* C6H5AgN2O2S (space group P212121, orthorhombic): r2SCAN+rVV10 m_h* along b 11 m0, hole mass parallel to the c-axis 25 m0, hole effective mass along the a axis 34 m0
* Ca1 H4 O8 P2 (space group P-1, triclinic): r²SCAN effective hole mass 5° away from the [111] direction 3.2 m0, hole effective mass at 12° from the a axis 17 m0
* ordered K0.5Li0.5PO3 (space group C2/c, monoclinic): r²SCAN effective hole mass 15° away from the [101] direction 21 m0
* Br5 Cs2 Sc1 (space group I4mm, tetragonal): r2SCAN+rVV10 hole effective mass in the ab plane 1.7 m0, hole mass parallel to the c-axis 23 m0
* Mn1 Mo1 N4 Sr2 (space group Pmmn, orthorhombic): r²SCAN m_h* along b 0.47 m0, hole mass parallel to the c-axis 3.5 m0, hole effective mass along the a axis 7.7 m0
* O3 P1 Rb1 (space group Cmcm, orthorhombic): r²SCAN hole effective mass along the a axis 2.5 m0, m_h* along b 5.0 m0, hole mass parallel to the c-axis 14 m0
* Cs2BO3 (space group P63/mmc): r²SCAN hole effective mass in the ab plane 7.0 m0, hole mass parallel to the c-axis 22 m0
* KAlBr4 (space group Pnna): r2SCAN+rVV10 hole effective mass along the a axis 1.4 m0, m_h* along b 4.4 m0, hole mass parallel to the c-axis 6.8 m0
* O6 Sc2 W1 (space group P42/mnm, tetragonal): r²SCAN hole effective mass in the ab plane 2.0 m0, hole mass parallel to the c-axis 2.4 m0
* Er1 O8 P2 Rb3 (space group P-3m1, trigonal): r²SCAN hole effective mass in the ab plane 6.8 m0, hole mass parallel to the c-axis 3.8 m0
* Ba1 Ge1 N2 (space group I-42d, tetragonal): r²SCAN hole effective mass in the ab plane 1.3 m0, hole mass parallel to the c-axis 1.3 m0
* O14 P4 Pd3 Tl2 (space group Imma, orthorhombic): r²SCAN m_h* along b 5.3 m0, hole effective mass along the a axis 6.9 m0, hole mass parallel to the c-axis 13 m0
* As2 Cu3 K1 Li2 (space group R-3m, rhombohedral): r²SCAN hole effective mass in the ab plane 0.28 m0, hole mass parallel to the c-axis 1.2 m0
* Rb2PaPu2Se6 (space group C2/m): r2SCAN+rVV10 hole effective mass along the a axis 20 m0
* Al1 Li1 O4 Sn1 (space group Imma, orthorhombic): r²SCAN hole mass parallel to the c-axis 1.4 m0, hole effective mass along the a axis 3.5 m0, m_h* along b 4.0 m0
* Ho1 Na1 Ni1 O6 W1 (space group P21, monoclinic): r2SCAN+U hole effective mass at 3° from the c* axis 3.0 m0, m_h* along b 8.6 m0, hole effective mass at 3° from the a axis 12 m0
* CuS2Br (space group P21/c): r2SCAN+rVV10 hole effective mass along the a axis 0.89 m0, m_h* along b 1.4 m0, hole effective mass m_h* normal to the (001) plane 7.0 m0
* CaMnFeF6 (space group P42nm): r2SCAN+U hole effective mass in the ab plane 32 m0, hole mass parallel to the c-axis 12 m0
* Mn1 N6 Na3 Np2 (space group C2/m, monoclinic): r²SCAN effective hole mass 2° away from the [101] direction 5.8 m0, effective mass of holes in the [10−1] direction 9.4 m0
* Ba2 Ga1 Te5 Y1 (space group Cmc21, orthorhombic): r2SCAN+rVV10 m_h* along b 0.34 m0, hole effective mass along the a axis 1.3 m0, hole mass parallel to the c-axis 1.4 m0
* Cl5 Pa1 (space group C2/c, monoclinic): r2SCAN+rVV10 m_h at 4° to [001] 2.7 m0, m_h* along b 4.5 m0, hole eff. mass (4° from bc-plane normal) 17 m0
* Ba2FeSbSe5 (space group Pnma): r2SCAN+rVV10 m_h* along b 1.9 m0, hole effective mass along the a axis 7.1 m0, hole mass parallel to the c-axis 12 m0
* Sr2MnUO6 (space group P21/c): r2SCAN+U m_h* along b 2.0 m0, hole eff. mass (3° from bc-plane normal) 4.6 m0, m_h at 3° to [001] 8.8 m0
* Li2 Se2 Zn1 (space group P3m1, trigonal): r2SCAN+rVV10 hole effective mass in the ab plane 1.8 m0, hole mass parallel to the c-axis 0.34 m0
* Gd2BiAuO6 (space group P-1): r²SCAN hole effective mass m_h* at 4° from the b* axis 0.68 m0, effective hole mass 8° away from the [10−1] direction 3.5 m0, effective hole mass 28° away from the [101] direction 8.3 m0
* Co1 F9 Pb2 Rb3 (space group P-3m1, trigonal): r2SCAN+U hole effective mass in the ab plane 37 m0, hole mass parallel to the c-axis 16 m0
* C18H14F4I2N2S2 (space group P-1, triclinic): r2SCAN+rVV10 hole effective mass along the a axis 2.0 m0
* Ca1 Ce2 Cs2 S6 (space group C2/m, monoclinic): r2SCAN+rVV10 m_h* along b 1.8 m0, m_h* normal to the bc plane 2.1 m0, hole mass parallel to the c-axis 5.7 m0
* C16H16N4OS (space group P-1, triclinic): r2SCAN+rVV10 effective hole mass 6° away from the [110] direction 5.8 m0, effective hole mass 2° away from the [101] direction 15 m0, effective hole mass 22° away from the [1−1−1] direction 42 m0
* K2PtPu3O12 (space group P1): r²SCAN effective hole mass 10° away from the [101] direction 1.1 m0, effective hole mass 10° away from the [10−1] direction 2.8 m0, hole effective mass along b* 23 m0
* Ac2 Cs3 O6 Y1 (space group C2/m, monoclinic): r²SCAN effective hole mass 15° away from the [10−1] direction 1.6 m0, m_h* along b 3.9 m0, effective hole mass 9° away from the [101] direction 5.9 m0
* Cu1 K3 Te2 (space group R-3c, rhombohedral): r2SCAN+rVV10 hole effective mass in the ab plane 6.9 m0, hole mass parallel to the c-axis 1.8 m0